According to PBEsol, substitutional silver on the platinum site in MnFe2Pt2Ni (space group P2/m, monoclinic) (1 in 16) has a substitutional energy of 1.51 eV.